| Crystal | Space group | System | Method | Remark | Result |
|---|---|---|---|---|---|
| yttrium orthotantalate (100) surface | Pmn21 | 8.9 Å film | DFT-HSE06 | - | specific surface energy 1.03 J/m2 |
| Mg14GaSn | P-6m2 | neutral Ga-on-Mg antisite defect (GaMg) (next to 12 Mg), 32-atom cell | DFT-r2SCAN | - | average outward movement of the atoms coordinating the defect site -0.033 Å; largest displacement of a host atom 0.071 Å |
| Zr2Co2Al | Immm | - | DFT-PBEsol | - | cell volume per atom 15.5 Å³ per atom |
| Y3RhIn2Al3 | P-62m | - | PET-MAD-S 1.6 (machine-learned potential) | - | wavenumber of the lowest-lying optical phonon at the Brillouin zone centre (negative if imaginary) 101.6 1/cm |
| NaLi2BiBr6 | R3 | neutral Br vacancy (VBr) (site 2 of 2), 40-atom cell, from the pure elements | DFT-HSE06 | doubtful: it includes the strain energy of another functional's geometry | energy of formation 2.38 eV |
| Co3Pt (100) surface | I4/mmm | 5.4 Å film | DFT-HSE06 | - | computed electronic band gap 0.00 eV |
| ordered Ta0.5Nb0.5W2Mo | P-4m2 | neutral W vacancy (VW) (site 1 of 3), 32-atom cell | DFT-r2SCAN | - | average outward movement of the atoms coordinating the defect site -0.014 Å; largest displacement of a host atom 0.022 Å |
| Mg16C16GeN31 | R3m | - | DFT-r2SCAN | - | maximum spin magnetic moment on a single atom 0.094 Bohr magnetons |
| Sr2MgGa3Al4 | C222 | Ba substituting for Sr, 1 in 6 | r2SCAN+SOC | doubtful: it includes the strain energy of another functional's geometry | substitution energy E_sub 0.04 eV |
| RbGeF2Cl | P21/m | neutral Ar in an interstitial position (Ar_i), 40-atom cell | DFT (LDA) | - | computed largest eigenvalue gap in the neighborhood of the Fermi level 3.458 eV; computed energy of the lowest unoccupied state relative to the highest occupied state 3.458 eV |
| Nb2Cr3Al | R-3m | Sn-on-Al substitution (SnAl), 1 in 4 | DFT-r2SCAN | - | lattice constant a 4.843 Å; unit cell dimension c 12.76 Å; mean dopant-site bond length (CN = 12) 2.747 Å; relative variation of the volume per atom 1.964 % |
| Ge2Si3C3 | Amm2 | neutral Si vacancy (VSi) (3-fold site), 32-atom cell | vdW-DF-cx | - | D(E) averaged from about 0.4 eV below to about 0.4 eV above EF 0.115 states/eV per atom |